Simulation summary

1. hexagonal CoPt [P6_3/mmc, no. 194]: EAM (force field) lowest zone-center optical phonon frequency (negative if imaginary) 55.86 cm^-1
2. hexagonal ordered W0.5Mo0.5S2 [P-6m2, no. 187], biaxially strained by +1.5% in the (0001) plane: PET-OMat-S+D3(BJ) (machine-learned potential) lowest zone-center optical phonon frequency (negative if imaginary) 25.60 cm^-1
3. hcp Zn, [0001] axis strained by +2%, remaining dimensions unchanged: r2SCAN meta-GGA lowest zone-center optical phonon frequency (negative if imaginary) 73.57 cm^-1
4. monoclinic ZrGeO4 [P2/c, no. 13]: MACE-MPA-0 (machine-learned potential) lowest zone-center optical phonon frequency (negative if imaginary) 82.74 cm^-1
5. rhombohedral AlBN2 [R3m, no. 160], under 5 GPa pressure: DFT (PBEsol) lowest zone-center optical phonon frequency (negative if imaginary) 299.9 cm^-1, average electronic part of the relative permittivity 4.856, long-wavelength index of refraction (isotropic average) 2.204, birefringence Δn (n_e − n_o) -0.009
6. orthorhombic MgBe4SSe4 [Imm2, no. 44]: PET-MAD-S 1.6 (machine-learned potential) lowest zone-center optical phonon frequency (negative if imaginary) 73.19 cm^-1
7. cubic Ba2ZrTiO6 [Fm-3m, no. 225], +0.5% [110] uniaxial strain: DFT (PBEsol) lowest zone-center optical phonon frequency (negative if imaginary) 106.3 cm^-1
8. Lu [P63/mmc], -2.25% uniaxial strain along [0001]: PET-OMAD-S (machine-learned potential) lowest zone-center optical phonon frequency (negative if imaginary) 68.14 cm^-1
9. trigonal Se [P3221], +0.8% biaxial strain in the (10-10) plane: PBEsol+D3(BJ) lowest zone-center optical phonon frequency (negative if imaginary) 125.2 cm^-1
10. orthorhombic ordered Mg0.5Zn0.5O [Pmmn, no. 59], biaxially strained by +1% in the (010) plane: DFT (PBEsol) lowest zone-center optical phonon frequency (negative if imaginary) 124.4 cm^-1, average electronic part of the relative permittivity 4.135
11. hexagonal SiO2 [P6_222, no. 180], biaxially strained by +1.5% in the (10-10) plane: Vashishta (force field) lowest zone-center optical phonon frequency (negative if imaginary) -91.59 cm^-1
12. rhombohedral Zn4As3 [R-3m, no. 166]: PET-OMat-S (machine-learned potential) (remark: doubtful: it relaxed to a cell whose proportions differ from the given one's by over 8%) lowest zone-center optical phonon frequency (negative if imaginary) -62.69 cm^-1
13. orthorhombic In7P6As [Imm2, no. 44]: GFN1-xTB (tight binding) lowest zone-center optical phonon frequency (negative if imaginary) 33.15 cm^-1
14. orthorhombic TiGeO4 [Cmmm, no. 65]: DFT (PBEsol) lowest zone-center optical phonon frequency (negative if imaginary) 111.0 cm^-1
15. trigonal MgCdPI [P3m1, no. 156], +1% (0001) biaxial strain, out-of-plane dimension fixed: DFT-LDA lowest zone-center optical phonon frequency (negative if imaginary) 31.75 cm^-1
16. tetragonal HfWO5 [I4mm, no. 107]: CHGNet 0.3.0 (machine-learned potential) lowest zone-center optical phonon frequency (negative if imaginary) -149.1 cm^-1